Simulation summary

## surface reaction MoOCl4_ads → MoOCl3_ads + Cl_ads on Mo(110) with 5.3 × 10¹⁴ cm⁻² of preadsorbed Cl, 1.12 nm² cell
r2SCAN+rVV10//rev-vdW-DF2 results
remark: the same calculation in rev-vdW-DF2 missed its lab check on clean surfaces' barriers; the layer rearranges into a higher form than its reference, and a lower one may exist; it may split as it lands
barrier height from the adsorbed reactant to the transition state: 0.23 eV
reverse activation barrier from the separately adsorbed products: 0.75 eV

## the reaction CH3C(C)C(CH3)CHO* → CH3C(C)C(CH3)CO* + H* on Ru(10-15)
RPBE//rev-vdW-DF2 results
barrier height from the adsorbed reactant to the transition state: 0.82 eV